Computed values

Sc₃Fe [No. 63] was studied in r2SCAN, where its mean atomic volume equals 20.8 Å3/atom.
Within r2SCAN, melilite-type La₂Be₂GeO₇ is found to have a La 5d orbital occupancy per atom of 1.1, an occupied La 5d band center relative to the valence band maximum of -2.35 eV, a La 4f orbital occupancy per atom of 0.2, an occupied La 4f band center relative to the valence band maximum of -1.52 eV, a Ge 4s orbital occupancy per atom of 0.6 and an occupied Ge 4s band center relative to the valence band maximum of -7.32 eV.
Sc₃Ru₄Ga [No. 123] was studied in r2SCAN, where its shortest Ru–Ga distance equals 2.63 Å and its shortest Sc–Ru distance equals 2.76 Å.
Within r2SCAN, HfZrSn₄ [No. 38] is found to have a ρ × λ (worst axis) of 52.0 ×10⁻¹⁶ Ω m².
C₁₆H₂₂O₁₄P₄Pr₂ [No. 2] was studied in r²SCAN+rVV10 shifted to the HSE06 gap (remark: 4f levels left out), where its photon energy at which the direct absorption coefficient reaches 1 μm⁻¹ equals 4.98 eV, its calculated blueshift of the absorption onset from the bandgap equals 0.28 eV, its photon energy at which the direct absorption coefficient reaches 10 μm⁻¹ equals 5.03 eV, its direct-transition absorption coefficient α(589 nm) equals 0.00 per μm and its limiting efficiency of a 0.5-micrometre-thick solar cell based on the direct absorption spectrum equals 0.0 %.
Within r2SCAN, HfTa₅Ru₆ [No. 65] is found to have a wavelength of the reflectance dip of 620 nm and a R at the reflectance dip of 49 %.
K2BiHgO4 [C2] was studied in r2SCAN, where its net spin moment equals 0.00 μ_B/atom.
The 193Ir Mössbauer spectrum of La4IrAsTe2 [P2/m] was studied in r²SCAN+rVV10, where its isomer shift (IS) at the Ir site relative to Ir metal equals 3.54 mm/s.
Within r2SCAN, NaRhGeO4 [Imma] is found to have an elastic stiffness C44 of 89.3 GPa, an elastic stiffness C55 of 95.1 GPa and an elastic stiffness C66 of 39.6 GPa.
CaCrO4 [I41/a] was studied in r2SCAN, where its energy above the hull (EAH) equals 27 meV per atom, its cohesive energy (E_coh) equals 5.32 eV/atom and its volumetric mass density equals 3.51 g cm⁻³. Experiment gives CaCrO4 (I41/amd) a density of 3.12 g/cm³.
Within r²SCAN+rVV10, C₁₅H₁₈Cl₂O [No. 5] is found to have an effective electron mass at 14° to the ab-plane normal of 3.2 m_e, an effective mass of electrons at an angle of 14° to the crystallographic a axis of 9.1 m_e and a me*[010] of 35 m_e.
Sr3Ta4O12 [Im-3] was studied in r2SCAN, where its Ta 5d orbital occupancy per atom equals 2.6, its occupied Ta 5d band center relative to the Fermi level equals -6.61 eV, its O 2p orbital occupancy per atom equals 5.0 and its occupied O 2p band center relative to the Fermi level equals -6.19 eV.
Ba5AgZn2 [I4/mcm] was studied in r2SCAN, where its mean Bader effective charge QB of Ba equals 0.86 e, its mean Bader effective charge QB of Ag equals -1.79 e and its mean Bader effective charge QB of Zn equals -1.23 e.
MnFe₃Pd₁₂ [No. 123] was studied in r2SCAN, where its bulk elastic modulus equals 181 GPa.
Within r²SCAN+U shifted to the HSE06 gap, LaCeBr₆ [No. 174] is found to have a static refractive index n(0) of 1.90, an electronic dielectric constant of 3.62, a refractive index at 589 nm of 1.94, a zero-frequency electronic birefringence Δn(0) of 0.049, a birefringence (λ = 589 nm) of 0.053 and an Abbe number Vd of 38.
Within r2SCAN, Mg₂HfZn₃ [No. 123] is found to have a shear modulus of elasticity of 45.7 GPa, a Young's modulus of 114 GPa, a Poisson ratio (ν) of 0.24, a volumetric mass density of 6.78 g cm⁻³, a bulk modulus (K) of 73.8 GPa and an A^U of 1.5.